Computed values

A slab model of the (001) surface of InCl (indium monochloride) (ca. 9 Å thick, outermost indium exchanged for gold) was studied in DFT (PBEsol), where its conduction band minimum below the vacuum level equals 3.81 eV. Within PW91, a 2D slab of Ge2Sb4S3Te5 (Pm, monoclinic) (number of layers: 1) (remark: doubtful) is found to have a conduction band minimum below the vacuum level of 5.17 eV. The (100) surface of InAlP2 (indium aluminum phosphide) (Pmn21, orthorhombic) (6.0 Å thick) was studied in HSE06@PBE, where its conduction band minimum below the vacuum level equals 4.10 eV. Within DFT (PBEsol), a sheet of Pt4SSe7 (Pm) (1 layer) (remark: doubtful) is found to have a conduction band minimum below the vacuum level of 4.27 eV.